{"compound": "barium silver phosphide Ba2AgP", "space_group": "R-3m", "method": "PET-MAD-S 1.6 (machine-learned potential)", "G_H [GPa]": 13.14, "E_Hill [GPa]": 33.17, "C11 [GPa]": 46.16, "C12 [GPa]": 14.73, "C13 [GPa]": 16.09, "C33 [GPa]": 28.13}
{"compound": "TiCo5", "space_group": "P-62m", "method": "EAM (force field)", "G_H [GPa]": 55.06, "E_Hill [GPa]": 148.8, "C11 [GPa]": 232.8, "C12 [GPa]": 145.6, "C13 [GPa]": 113.6, "C33 [GPa]": 294.8}
{"compound": "TiSi3O8", "space_group": "Pmmm", "method": "PET-OMAD-S (machine-learned potential)", "G_H [GPa]": 166.8, "E_Hill [GPa]": 414.6, "VRH Poisson's ratio": 0.242, "longitudinal wave speed c_L in a polycrystal [km/s]": 10.77, "speed of sound (shear waves, polycrystal) [km/s]": 6.282, "θ_D from elastic constants [K]": 1016}
{"compound": "Sc2NiPd", "space_group": "P4/mmm", "method": "MACE-MPA-0 (machine-learned potential)", "G_H [GPa]": 40.11, "E_Hill [GPa]": 106.7, "C11 [GPa]": 158.5, "C12 [GPa]": 76.05, "C13 [GPa]": 78.66, "C33 [GPa]": 155.2}
{"compound": "ordered YHf1.5Ti0.5Ir2", "space_group": "C222", "method": "PET-OMat-S (machine-learned potential)", "G_H [GPa]": 31.05, "E_Hill [GPa]": 86.58, "maximum phonon frequency at Γ (simulation cell) [1/cm]": 264.7, "ΔH_mix relative to YTi2Ir2 (I4/mmm) and YHf2Ir2 (I4/mmm) [meV/atom]": 10.94, "VRH Poisson's ratio": 0.394, "longitudinal wave speed c_L in a polycrystal [km/s]": 3.857}
{"compound": "Ta4CN3", "space_group": "P2/m", "method": "MACE-MPA-0 (machine-learned potential)", "G_H [GPa]": 161.6, "E_Hill [GPa]": 414.8, "VRH Poisson's ratio": 0.283, "longitudinal wave speed c_L in a polycrystal [km/s]": 5.989, "speed of sound (shear waves, polycrystal) [km/s]": 3.293, "θ_D from elastic constants [K]": 493.9}
{"compound": "intermetallic Mg6AlSn", "space_group": "P4/mmm", "method": "PET-OMat-S (machine-learned potential)", "G_H [GPa]": 18.50, "E_Hill [GPa]": 48.30, "C11 [GPa]": 60.94, "C12 [GPa]": 30.39, "C13 [GPa]": 32.54, "C33 [GPa]": 59.51}
{"compound": "intermetallic Ni3Zn3Al", "space_group": "R-3m", "method": "PET-OMat-S (machine-learned potential)", "G_H [GPa]": 41.55, "E_Hill [GPa]": 112.5, "C11 [GPa]": 225.9, "C12 [GPa]": 93.84, "C13 [GPa]": 68.10, "C33 [GPa]": 239.8}
{"compound": "intermetallic LiInMn2Sn2", "space_group": "Imma", "method": "DFT-PBEsol", "G_H [GPa]": 23.22, "E_Hill [GPa]": 58.89, "maximum phonon frequency at Γ (simulation cell) [1/cm]": 319.9, "largest single-site spin moment (m_max) [μB]": 2.691, "VRH Poisson's ratio": 0.268, "longitudinal wave speed c_L in a polycrystal [km/s]": 3.258}
{"compound": "Li3VS2Se2", "space_group": "Cmm2", "method": "PET-MAD-S 1.6 (machine-learned potential)", "G_H [GPa]": 5.41, "E_Hill [GPa]": 14.24, "VRH Poisson's ratio": 0.315, "longitudinal wave speed c_L in a polycrystal [km/s]": 2.994, "speed of sound (shear waves, polycrystal) [km/s]": 1.555, "θ_D from elastic constants [K]": 172.2}
{"compound": "Ca2HfZrSb4", "space_group": "P2/m", "method": "PET-OMat-S (machine-learned potential)", "G_H [GPa]": 26.42, "E_Hill [GPa]": 68.56, "VRH Poisson's ratio": 0.298, "longitudinal wave speed c_L in a polycrystal [km/s]": 3.861, "speed of sound (shear waves, polycrystal) [km/s]": 2.072, "θ_D from elastic constants [K]": 226.2}
{"compound": "intermetallic SrCu2Al3", "space_group": "P6/mmm", "method": "PET-OMAD-S (machine-learned potential)", "G_H [GPa]": 49.91, "E_Hill [GPa]": 122.9, "C11 [GPa]": 128.5, "C12 [GPa]": 36.14, "C13 [GPa]": 52.02, "C33 [GPa]": 154.3}